Computed values

formula & symmetry & case & theory & remark & result \\
\hline
thortveitite-type manganese pyroarsenate & - & (110) face, 15.7 Å thin film & MACE-MPA-0 (machine-learned potential) & not the ground state & surface formation energy 0.4 J/m² \\
BrI$_2$PZn$_3$ & Pm, No. 6 & neutral iodine vacancy defect (2-fold site), vs. pure elements, 28 atoms/cell & HSE & - & E$_{form}$ 2.9 eV \\
KB2SbO6 & R-3 & neutral Cu interstitial, 40-atom cell, from the pure elements & BEEF-vdW & doubtful: it includes the strain energy of another functional's geometry & E$_{form}$ 3.3 eV \\
aluminum & - & (10-11)-cut slab, approx. thickness 11 Å, Cu instead of the outermost Al & GGA-PBEsol & - & average DOS within approximately ±0.2 eV of the Fermi level 0.375 states/eV per atom \\